Computed values

Calculations on the band of the Hf-O stretch of OH bonded to Hf (mixed with the motion of the slab's own bonds; the higher in wavenumber of 2 such; one mode per cell) at the reacting site before the step O-H* + O-Hf(OH)3* → (O)2Hf(OH)2* + H2O (earlier: HfCl4 binds at O-H and loses Cl as HCl, then H2O replaces the grafted group's Cl with OH, releasing HCl (three times)) on a-SiO₂ terminated by OH at an areal density of 4.1 nm⁻² (1.5 nm² cell) with r²SCAN+rVV10 (remark: such values missed their lab check in r2SCAN+rVV10; one small patch, and a learned potential made the glass; less sure, as it couples to atoms that were held) yield a harmonic wavenumber of 709 cm-1 and a harmonic wavenumber with D in place of H of 689 cm-1.